DFT results

transition-state theory on optB88-vdW//r²SCAN+rVV10 gives the reaction SnCl4 → SnCl3* + Cl* on amorphous Al2O3 with 7.2×10¹⁴ OH/cm² (1.11 nm² cell, gas at 10 Pa) (remark: r2SCAN+rVV10 missed its lab check on sticking probabilities; one patch of a glass that a learned potential made; other bonds change too; the product can fall back, so it assumes a further step that takes 1 s; the slab has a lower form; with estimated vibrations) a log10 of the net rate per site in s⁻¹ at 150 °C, ignoring competing reactions of -5.7, a log10 of the net rate per site in s⁻¹ at 250 °C, ignoring competing reactions of -5.4, a log10 of the net rate per site in s⁻¹ at 350 °C, ignoring competing reactions of -6.8 and a log10 of the net rate per site in s⁻¹ at 450 °C, ignoring competing reactions of -8.0.
transition-state theory on ωB97M-V//r²SCAN+rVV10 gives the reaction [C2H3O2]* + Hf(NMe2)4 → NMe2* + [C2H3O2]Hf(NMe2)3 (Hf(NMe2)4 = tetrakis(dimethylamido)hafnium) at a full inhibitor layer of acetic acid (bound by AcOH + NH2* → C2H3O2* + NH3; 4.3 per nm²), less one molecule per cell, on amorphous Si3N4, surface groups: 4.3 NH2/nm² + 4.3 NH/nm² (1.16 nm² cell, gas at 10 Pa) (remark: not checked against measurements; from a constrained structure, not a true saddle; its edge-sharing tetrahedra may be unusually reactive; one patch of a glass that a learned potential made; the separated products may be too high; the slab has a lower form; with estimated vibrations) a log10 of the net rate per site in s⁻¹ at 150 °C, ignoring competing reactions of -5.5, a log10 of the net rate per site in s⁻¹ at 250 °C, ignoring competing reactions of -5.4 and a log10 of the net rate per site in s⁻¹ at 350 °C, ignoring competing reactions of -5.3.
transition-state theory on optB88-vdW//r²SCAN+rVV10 predicts that the reaction [C2H3O2]* + Hf(NMe2)4 → NMe2* + [C2H3O2]Hf(NMe2)3 (Hf(NMe2)4 = tetrakis(dimethylamido)hafnium) at a full inhibitor layer of acetic acid (bound by AcOH + OH* → C2H3O2* + H2O; 0.7 per nm²) on methylated amorphous SiO2 (a model of SiOCH), with 2.8 Si-CH3 and 1.4 OH per nm² (1.45 nm² cell, gas at 10 Pa) (remark: not checked against measurements; a higher saddle may lie on the way; an unconfirmed saddle; one patch of a glass that a learned potential made; the by-product is still bonded; the slab may have a lower form; with estimated vibrations) has a log10 of the net rate per site in s⁻¹ at 150 °C, ignoring competing reactions of -8.0, a log10 of the net rate per site in s⁻¹ at 250 °C, ignoring competing reactions of -7.5 and a log10 of the net rate per site in s⁻¹ at 350 °C, ignoring competing reactions of -7.1.
transition-state theory on optB88-vdW//r²SCAN+rVV10 gives the reaction Zr(NMe2)4 → C8H23N4Zr* + H* (by C-H scission; Zr(NMe2)4 = tetrakis(dimethylamido)zirconium) at a full inhibitor layer of bis(dimethylamino)dimethylsilane (bound by SiMe2(NMe2)2 → SiC4H12N* + C2H6N*; 1.3 per nm²), less one molecule per cell, on bare W(110) (1.48 nm² cell, gas at 10 Pa) (remark: not checked against measurements; its electronic state is in doubt; with estimated vibrations) a log10 of the net rate per site in s⁻¹ at 150 °C, ignoring competing reactions of 4.2, a log10 of the net rate per site in s⁻¹ at 250 °C, ignoring competing reactions of 4.1 and a log10 of the net rate per site in s⁻¹ at 350 °C, ignoring competing reactions of 4.1.
transition-state theory on ωB97M-V//r²SCAN+rVV10 predicts that the reaction CF3C2H4SH → C3H4F3S* + H* (by S-H scission) on amorphous HfO2 with 6.7 OH per nm² (1.19 nm² cell, gas at 10 Pa) (remark: r2SCAN+rVV10 missed its lab check on sticking probabilities; one patch of a glass that a learned potential made; the product can fall back, so it assumes a further step that takes 1 s; the product is barely a minimum; with estimated vibrations) has a log10 of the net rate per site in s⁻¹ at 150 °C, ignoring competing reactions of -2.5, a log10 of the net rate per site in s⁻¹ at 250 °C, ignoring competing reactions of -4.7, a log10 of the net rate per site in s⁻¹ at 350 °C, ignoring competing reactions of -6.2 and a log10 of the net rate per site in s⁻¹ at 450 °C, ignoring competing reactions of -7.3.
transition-state theory on optB88-vdW//r²SCAN+rVV10 gives the reaction Ru(C6H6)(chd) → Ru(chd)* + C6H6* (Ru(C6H6)(chd) = (benzene)(1,3-cyclohexadiene)ruthenium) at a full inhibitor layer of butanethiol (bound by BuSH → C4H9S* + ½ H2; 5.7 per nm²) on bare Ru(0001) (1.57 nm² cell, gas at 10 Pa) (remark: not checked against measurements; a surface atom is drawn up, over an unknown barrier; from a constrained structure, not a true saddle; the final products' energy is unknown; the top may be a constrained point on the way into the layer; with estimated vibrations) a log10 of the net rate per site in s⁻¹ at 150 °C, ignoring competing reactions of -76.9, a log10 of the net rate per site in s⁻¹ at 250 °C, ignoring competing reactions of -62.5 and a log10 of the net rate per site in s⁻¹ at 350 °C, ignoring competing reactions of -52.6.
transition-state theory on rev-vdW-DF2//r²SCAN+rVV10 gives the reaction Ru(EtCp)2 → Ru(EtCp)* + EtCp* (Ru(EtCp)2 = bis(ethylcyclopentadienyl)ruthenium) on bare Cu(111) (0.88 nm² cell, gas at 10 Pa) (remark: this method missed its lab check on sticking probabilities; crowded by its periodic images; from a constrained structure, not a true saddle; the product can fall back, so it assumes a further step that takes 1 s; with estimated vibrations) a log10 of the net rate per site in s⁻¹ at 150 °C, ignoring competing reactions of -10.2, a log10 of the net rate per site in s⁻¹ at 250 °C, ignoring competing reactions of -10.7, a log10 of the net rate per site in s⁻¹ at 350 °C, ignoring competing reactions of -11.0 and a log10 of the net rate per site in s⁻¹ at 450 °C, ignoring competing reactions of -11.2.